{"compound": "amorphous 68.1La2O3·31.9SiO2", "method": "r2SCAN+rVV10", "remark": "a learned potential made the glass; this method failed its lab check; its conductivities tend to be low", "κAF(600 K) [W m-1 K-1]": 0.765}
{"compound": "a-Si29B42N13H16 (2.162 g/cc)", "method": "r2SCAN+rVV10", "remark": "a learned potential made the glass; this method failed its lab check; its conductivities tend to be low", "κAF(600 K) [W m-1 K-1]": 0.880}
{"compound": "amorphous 66.4Ta2O5·27.6TiO2·6Nb2O5", "method": "r2SCAN+rVV10", "remark": "a learned potential made the glass; this method failed its lab check; its conductivities tend to be low", "κAF(600 K) [W m-1 K-1]": 0.861}
{"compound": "a-Si0.51La0.3Zr0.19O1.023N0.551", "method": "r2SCAN+rVV10", "remark": "a learned potential made the glass; this method failed its lab check; its conductivities tend to be low", "κAF(600 K) [W m-1 K-1]": 0.860}
{"compound": "amorphous Zr39Ti35Si26 oxide", "method": "r2SCAN+rVV10", "remark": "a learned potential made the glass; this method failed its lab check; its conductivities tend to be low", "κAF(100 K) [W m-1 K-1]": 0.451, "κAF(150 K) [W m-1 K-1]": 0.637, "κAF(200 K) [W m-1 K-1]": 0.772, "κAF(250 K) [W m-1 K-1]": 0.869, "κAF(400 K) [W m-1 K-1]": 1.03, "κAF(500 K) [W m-1 K-1]": 1.09}
{"compound": "amorphous Ge20In8Se72", "method": "r2SCAN+rVV10", "remark": "a learned potential made the glass; this method failed its lab check; its conductivities tend to be low", "κAF(100 K) [W m-1 K-1]": 0.129, "κAF(150 K) [W m-1 K-1]": 0.137, "κAF(200 K) [W m-1 K-1]": 0.140, "κAF(250 K) [W m-1 K-1]": 0.142, "κAF(400 K) [W m-1 K-1]": 0.144, "κAF(500 K) [W m-1 K-1]": 0.145}
{"compound": "amorphous Al76Zr24 oxynitride with 40% N", "method": "r2SCAN+rVV10", "remark": "a learned potential made the glass; this method failed its lab check; its conductivities tend to be low", "κAF(600 K) [W m-1 K-1]": 1.44}
{"compound": "a-Sn13Ge18Sb6Se63", "method": "r2SCAN+rVV10", "remark": "a learned potential made the glass; this method failed its lab check; its conductivities tend to be low", "κAF(100 K) [W m-1 K-1]": 0.141, "κAF(150 K) [W m-1 K-1]": 0.150, "κAF(200 K) [W m-1 K-1]": 0.154, "κAF(250 K) [W m-1 K-1]": 0.156, "κAF(400 K) [W m-1 K-1]": 0.158, "κAF(500 K) [W m-1 K-1]": 0.158}
{"compound": "amorphous 24.2Al2O3·39.8SnO2·36ZnO", "method": "r2SCAN+rVV10", "remark": "a learned potential made the glass; this method failed its lab check; its conductivities tend to be low", "κAF(600 K) [W m-1 K-1]": 0.988}
{"compound": "amorphous Sb56Te44", "method": "r2SCAN+rVV10", "remark": "a learned potential made the glass; this method failed its lab check; its conductivities tend to be low", "κAF(600 K) [W m-1 K-1]": 0.162}
{"compound": "amorphous 40.7Al2O3·51.9BaO·7.4B2O3", "method": "r2SCAN+rVV10", "remark": "a learned potential made the glass; this method failed its lab check; its conductivities tend to be low", "κAF(100 K) [W m-1 K-1]": 0.325, "κAF(150 K) [W m-1 K-1]": 0.437, "κAF(200 K) [W m-1 K-1]": 0.515, "κAF(250 K) [W m-1 K-1]": 0.570, "κAF(400 K) [W m-1 K-1]": 0.659, "κAF(500 K) [W m-1 K-1]": 0.688}
{"compound": "amorphous 37.9Ga2O3·23.4In2O3·38.7SnO2", "method": "r2SCAN+rVV10", "remark": "a learned potential made the glass; this method failed its lab check; its conductivities tend to be low", "κAF(100 K) [W m-1 K-1]": 0.455, "κAF(150 K) [W m-1 K-1]": 0.604, "κAF(200 K) [W m-1 K-1]": 0.707, "κAF(250 K) [W m-1 K-1]": 0.779, "κAF(400 K) [W m-1 K-1]": 0.892, "κAF(500 K) [W m-1 K-1]": 0.927}